[HISS] an O vacancy near the interface of nitrided SiO2 on the polar faces of 4H-SiC, 0.9 Å into the amorphous SiO2 from interface 1, the Si face, (0001), of 4H-SiC against nitrided SiO2 (remark: one site in one model; a metastable level in HSE06; the same calculation in HSE06 missed its lab check): +2/+1 trap level above the valence band edge of 4H-SiC = 0.80 eV, +1/0 trap level above the valence band edge of 4H-SiC = 0.34 eV
[hybrid DFT (HSE06)] interstitially incorporated H close to where the Al₂O₃ film meets the 4H-SiC(0001) substrate, 2.5 Å into the 4H-SiC from interface 1, the Si face, (0001), of 4H-SiC against Al2O3, bonded to 1 C + 1 Si at charge +1, bonded to 3 Si at charge -1 (remark: one site in one model; a metastable level; this method missed its lab check): 0/-1 trap level above the valence band edge of 4H-SiC = 1.28 eV, ε(0/-1) relative to the conduction band minimum of 4H-SiC, measured downward = 1.85 eV, (0/-1) charge transition level above the a-Al₂O₃ VBM = 2.85 eV, (0/-1) charge transition level below the CBM of amorphous Al₂O₃ = 2.59 eV